compound, space group, system, method, remark, energy of formation [eV]
Y9In3O2, P-3m1, "neutral oxygen vacancy, 28-atom cell, from the pure elements", DFT-HSE06, doubtful: it includes the strain energy of another functional's geometry, 6.30
BaFeRhAs2, I-4m2, "neutral iron vacancy, 25-atom cell, from the pure elements", MS-B86bl, doubtful: it includes the strain energy of another functional's geometry, 0.57